- Co2Cu3Au3 in P2/m: EAM (force field) shear modulus (Hill average) 35.80 GPa, Young's modulus (Hill average) 98.82 GPa, Poisson's ratio (Hill average) 0.380, longitudinal speed of sound in a polycrystal 3.692 km/s, transverse speed of sound in a polycrystal 1.623 km/s, elastic Debye temperature 227.8 K
- Sr2ZrNbO6 in C2/m, #12: SevenNet-0 (machine-learned potential) shear modulus (Hill average) 56.60 GPa, Young's modulus (Hill average) 150.8 GPa, Poisson's ratio (Hill average) 0.332, longitudinal speed of sound in a polycrystal 6.452 km/s, transverse speed of sound in a polycrystal 3.233 km/s, elastic Debye temperature 448.3 K